Simulation summary

Crystal	Space group	Case	Theory	Result
rhombohedral Cu3 Ni3 Ti2	R32, #155	-	r²SCAN	formation energy -0.3 eV atom⁻¹
orthorhombic As3 Ga3 In2 S3	Pmm2, #25	-	r2SCAN+rVV10	mean atomic volume 24 Å^3/atom
Ca3N2	P-3m1	-	r2SCAN, harmonic	softest optical mode frequency at the Γ point (r2SCAN, negative for an unstable mode) 126 cm⁻¹; r2SCAN maximum zone-center phonon frequency without the nonanalytic correction 418 cm⁻¹; lowest r2SCAN phonon frequency at zone-boundary points q = G/2 (negative if imaginary) -41 cm⁻¹; frequency of the most unstable phonon mode from r2SCAN (negative, or 0 if all modes are stable) -41 cm⁻¹; maximum phonon wavenumber at the r2SCAN level 569 cm⁻¹
CdGa2Se2S2	C2	-	r²SCAN	formation energy -0.8 eV atom⁻¹
Y4CuTe3	Cmmm	-	r2SCAN+rVV10	formation energy -1.2 eV atom⁻¹
Li3Ir2Al3	R3m	-	r²SCAN	mean atomic volume 13 Å^3/atom
tetragonal F6 Mn2 Zn1	P42/mnm, #136	-	r2SCAN+U	magnetic moment 0.0 μB per atom
chalcopyrite zinc tin arsenide	I-42d, #122	(102) surface	r²SCAN	E_surf 0.7 J/m^2
calcite-type scandium borate	-	-	r2SCAN+rVV10	magnetic moment 0.0 μB per atom
tetragonal Pd1 Zn3	I4/mmm, #139	(213) surface	r²SCAN	workfunction 4.4 eV
orthorhombic Mg1 Pt1 Zn1	Cmcm, #63	(131) surface	r²SCAN	E_surf 1.2 J/m^2
orthorhombic Hf2 N2 Sc1	Immm, #71	dilute Ta solute	r²SCAN	solution energy of Ta on the Sc site 0.55 eV; solution energy of Ta on the Sc site at saturation 0.55 eV; relaxation volume of Ta on the Sc site -3.9 Å³